First-principles data

When CaTiO3 (Pnma) is measured, the static permittivity is 160 (ceramic, microwave frequency). We ran PBEsol on CaTiO3 (P4mm) (remark: doubtful) and found that its static dielectric constant κ is 48.4.